Calculations on an O vacancy holding one H (charge 0; as H on metal; the missing O was bonded to 1 In, 1 Ga and 1 Zn; nearest metals In at 2.1 Å, Zn at 2.1 Å, Ga at 3.0 Å, Ga at 3.5 Å and Zn at 3.7 Å) in InGaZnO4 in a low-density amorphous state at 4.75 g/cm³ with HSE06 (remark: not checked against measurements; a learned potential made the glass) yield an excess energy over the mean of the next higher and next lower charge states (positive means never the ground state) of 0.24 eV.